First-principles data

monoclinic VRuO₄ (P2₁/c) was studied in DFT (PBEsol), where its E_form equals -1.6 eV per atom.